First-principles data

Compound & Symmetry & Case & experiment & Functional & Remark & Result \\
\hline
PbIn$_{2}$CdO$_{6}$ & R3 & - & - & DFT (LDA) & doubtful: the gap is so narrow that the bands may be inverted & harmonic mean of the directional hole effective masses 1.913 m_e \\
GaCd$_{2}$NaSeS$_{3}$ & Cm & - & - & hybrid DFT (HSE06) & doubtful: it includes the strain energy of another functional's geometry & enthalpy of mixing ΔH$_{mix}$ from the I$\bar{4}$2m end members NaCd$_{2}$GaS$_{4}$ and NaCd$_{2}$GaSe$_{4}$ 2.512 meV per atom \\
K$_{2}$GeH$_{6}$ & Fm$\bar{3}$m & - & - & DFT (LDA) & - & compression modulus 25 GPa \\
La$_{3}$P$_{2}$S & Immm & - & - & DFT (PBEsol) & - & compression modulus 82 GPa \\
Co$_{3}$V$_{2}$ & I4/mmm & under 4 GPa & - & r2SCAN+rVV10 & - & density of electronic states g(E) within roughly 0.2 eV on either side of the Fermi level 0.796 states/eV per atom; spin polarisation of the electronic states near the Fermi level -11.11 %; largest on-site spin moment 1.617 μB \\
SnCaTe$_{2}$ & R$\bar{3}$m & - & - & PET-MAD-S 1.6 (machine-learned potential) & - & cell volume per atom 32.7 Å³ per atom \\
Bi$_{6}$S$_{2}$Se$_{2}$Te$_{5}$ & C2/m & - & - & r2SCAN+D3(BJ) & - & cell volume per atom 32.2 Å³ per atom \\
Sb$_{2}$SO$_{6}$ & C2/c & (010) plane strained biaxially by -2.25%, remaining dimensions unchanged & - & PBE0-1/3 & - & theoretical min. direct gap 5.774 eV \\
GaMo$_{2}$C & C2/m & - & - & PET-OMat-S (machine-learned potential) & - & cell volume per atom 13.6 Å³ per atom \\
Zn$_{2}$PtSc$_{3}$ & P$\bar{3}$m1 & - & - & r2SCAN+D3(BJ)-ATM & - & density of electronic states g(E) within roughly 0.2 eV on either side of the Fermi level 0.605 states/eV per atom \\
ordered GaP$_{0.5}$As$_{0.5}$ & P2$_{1}$/m & - & - & PET-OMAD-S (machine-learned potential) & without LO-TO splitting & top zone-centre optical mode 362 cm⁻¹ \\
KNbO3 & Amm2 & +2.4% biaxial strain in the (001) plane, other dimensions held & unstrained KNbO3 (Amm2): electronic permittivity = 4.69, refractive index = 2.33 (at 633 nm) & DFT (r2SCAN) & - & softest optical mode frequency at q = 0 (negative if unstable) -218.4 cm⁻¹; mean electronic dielectric constant ε$_{∞}$ 4.770; polarization-averaged long-wavelength refractive index 2.184 \\